{"compound": "amorphous SiO2 surface with an OH density of 4.1 nm⁻²", "system": "reaction O-H* + O-SiH3* → (O)2SiH2* + H2 (later ligand exchange; following O-H* + SiH3(NiPr2) → O-SiH3* + HNiPr2; the grafted Si is bonded to one O of the surface), 1.45 nm² simulation cell", "method": "r2SCAN+rVV10", "remark": "one patch of a glass that a learned potential made", "Bader net atomic charge on the reacting Si atom, transition state [e]": 3.03}